CaCu9Cd2, (100) film, about 8 Å thick by N12-SX (remark: doubtful) → density of states within about 0.2 eV of the Fermi level 0.235 states/eV per atom
(001) MgSi2O5 surface (Cmcm), 9.6 Å thick by PBEsol → ionization potential 7.4 eV
NbTi2C3 (P-3m1), neutral C vacancy (next to 3 Nb and 3 Ti), 24-atom cell, from the pure elements by r2SCAN → formation energy 1.0 eV
Li2HOCl (P4mm) by rVV10 → calculated widest gap near the Fermi level 5.142 eV, calculated gap between filled and empty levels 5.142 eV
LaMg4Ca3 (P4/mmm) by HSE06 → density of states within about 0.4 eV of the Fermi level 0.785 states/eV per atom
SmAgPb (P63mc), (10-10) surface, 8.5 Å film by PBEsol → surface energy 1.1 J/m2
AgTiZr (I4mm) by EAM (force field) → lowest optical phonon at the zone centre (negative if imaginary) 110.4 cm⁻¹
ordered Hf0.2Zr0.8Se1.4Te0.6 (P3m1), neutral point defect Hf_Zr (site 2 of 4), 45-atom supercell, elemental reference states by PET-OMat-S (machine-learned potential) (remark: doubtful: it includes the strain energy of another functional's geometry) → formation energy 0.1 eV
In5Ag8Ni (Pm), neutral point defect V_In (site 5 of 5), 28-atom simulation cell by r2SCAN → mean outward shift of the defect site's first shell of neighbours -0.070 Å, largest shift of a host atom 0.171 Å
Cu3Ag4 (C2/m) by r2SCAN → lattice constant a 9.528 Å, lattice constant b 2.871 Å, lattice constant c 7.592 Å, density 9.952 g/cm³, mean distance to the nearest neighbour 2.594 Å, β of the conventional cell 91.01 °
SbVS4 (P2/m), sheet, 3 layers by r2SCAN+D3(BJ) (remark: doubtful) → density of states within about 0.2 eV of the Fermi level 0.332 states/eV per atom
PtRh2 (I4/mmm), neutral point defect Pt_Rh, 27-atom supercell, Pt-rich conditions by LDA (remark: doubtful: it includes the strain energy of another functional's geometry) → formation energy -0.1 eV
Ga4AgCu3O8 (R-3m) by PBEsol (remark: doubtful) → static dielectric constant 11
InSb (P3m1), point defect Sc_In, substitution level 1/18 by HSE06 → calculated widest gap near the Fermi level 0.629 eV, calculated gap between filled and empty levels 0.629 eV [measured: undoped InSb (sphalerite, F-43m): band gap = 0.17 eV (300 K, direct)]
(110) Pd2ScLa surface (P4/mmm), 4.8 Å thick by r2SCAN+SOC → work function 2.8 eV
4H-SiC (P63mc), Rh substituting for Si (site 2 of 2), 1 in 16 by r2SCAN (remark: doubtful) → net spin moment of the cell 0.245 μB, largest spin moment on one atom 0.097 μB
In2MgSiO6 (I4/m) by rMS-RPBEl (remark: doubtful) → hole mass (harmonic mean over directions) 2.337 m_e
(100) SrSeO3 surface (Pnma), 12.5 Å thick by TM (remark: doubtful: the run may have ended in a false, metastable or unconverged electronic or spin state) → calculated smallest direct gap 2.968 eV
Cu4ZnHgGe2Se6Te2 (Amm2) by PBEsol → energy of mixing from Cu2HgGeSe3Te and Cu2ZnGeSe3Te in the Amm2 structure 10.20 meV/atom
SnPb6PTe6 (P1), dopants close together by HSE06 → calculated widest gap near the Fermi level 0.730 eV, calculated gap between filled and empty levels 0.730 eV
(11-20) CrTl2NaCl6 surface (P-3m1), 13.8 Å thick by HSE06 → mean distance to the nearest neighbour 2.550 Å, distance between the film's outermost nuclei 13.68 Å, shortest distance between two atoms 2.324 Å
(110) cubic K2GeF6 surface, 11.6 Å thick by HSE06 → ionization potential 10.2 eV
ScSiSe3, Tl substituting for Si in a sheet, 1 in 8 by LDA → net spin moment of the cell 0.997 μB, largest spin moment on one atom 0.102 μB
Zn2Cu3Ta (P4/mmm), neutral point defect Zn_Cu (13-fold site), 24-atom simulation cell by PBEsol → density of states within about 0.4 eV of the Fermi level 0.388 states/eV per atom